At the r2SCAN level, a Ga atom (bonded to 4 O at 1.82 to 1.94 Å) in a-InGaZnO (In:Ga:Zn = 1:2:1) (defect-free, quenched sample 1) (remark: such values missed their lab check; a learned potential made the glass; the sign means little, as η is near 1) shows a quadrupole interaction constant C_Q of the ⁷¹Ga nucleus of 22.8 MHz and an EFG asymmetry parameter η of 0.95.

At the r2SCAN level, Si [Fd3̄m, No. 227] (in compression along [110], other stresses relaxed) shows an interatomic distance of the Si-Si neighbours stretched most by the load at 0% strain in compression of 2.356 Å, an interatomic distance of the Si-Si neighbours stretched most by the load at 0.8% strain in compression of 2.355 Å, an interatomic distance of the Si-Si neighbours stretched most by the load at 2% strain in compression of 2.354 Å, an interatomic distance of the Si-Si neighbours stretched most by the load at 4% strain in compression of 2.352 Å, an interatomic distance of the Si-Si neighbours stretched most by the load at 6% strain in compression of 2.350 Å and an interatomic distance of the Si-Si neighbours stretched most by the load at 8% strain in compression of 2.347 Å.

According to r²SCAN-D4//ωB97X-D3(BJ), gaseous MoBr(CO)2 (name: bromodicarbonylmolybdenum) (remark: not checked against measurements; a ground state's spin is unsure) has an ionisation energy (vertical) of 8.41 eV, an AIE of 7.82 eV, a vertical electron affinity (VEA) of 2.18 eV and an electron affinity E(optimized neutral) − E(optimized anion) of 2.59 eV.

According to harmonic transition-state theory on rev-vdW-DF2, the reaction CoO(iPr-amd)* → CoO* + iPr-amd* on Co(0001) (iPr-amd: N,N'-diisopropylacetamidinate) (remark: this method missed its lab check on barriers) has a log10 of the forward rate constant in s⁻¹ at 200 °C of 3.3, a log10 of the forward rate constant in s⁻¹ at 300 °C of 4.9, a log10 of the forward rate constant in s⁻¹ at 400 °C of 6.1 and a log10 k_b (s⁻¹ per site, unit coverages) at 300 °C of 9.8.

According to rev-vdW-DF2, W substituting for one Si atom at a depth of 1.5 Å in Si-terminated IrSi(011) (axes b < a < c) (remark: a whole plane shifted sideways, so it may depend on the slab's size) has a signed vertical distance of W above the clean slab's top atoms of -1.58 Å, an off-site displacement of W of 0.43 Å, a nearest W–Ir separation of 2.46 Å, a nearest W–Si separation of 2.73 Å, a Bader charge of the tungsten atom of 1.15 e and a largest host-lattice atomic displacement u_max of 0.49 Å.

At the optB88-vdW//rev-vdW-DF2 level, cyclo[CCHCHCHCH] adsorbed on Si-terminated C54-TiSi2(111) precovered with 8.8 Si per nm² (1.36 nm² cell) (remark: the same calculation in rev-vdW-DF2 missed its lab check on clean surfaces) shows a ΔE_form (ref. CH₄(g) and H₂(g)) of 5.82 eV.

According to ωB97M-V/SMD//B3LYP-D4, the aqueous cleavage of the Si-H bond of Si(OSiH3)(SiH3)(OH)-H (a cluster model of silicon with oxygen) by HF2⁻ (3 further explicit waters, etchant at 1 mol/L, associative path) (remark: this method missed its lab check) has a ΔE‡_elec(gas) contribution to ΔG‡ (25 °C) of -85.3 kJ/mol, a continuum solvation contribution to ΔG‡ at 25 °C of 69.4 kJ/mol, a ΔZPE‡ at 25 °C of 3.1 kJ/mol, a thermal enthalpy contribution to ΔG‡ at 25 °C of -1.0 kJ/mol and an entropy term (-TΔS) of the free energy barrier at 25 °C of 56.8 kJ/mol.

According to RPBE//rev-vdW-DF2, CH₂CHC(ads) → CHCHC(ads) + H(ads) on Al-terminated θ-phase CuAl₂(001) (remark: not checked against measurements) has a reaction energy relative to isolated adsorbed species, without coadsorbate interactions of 0.54 eV.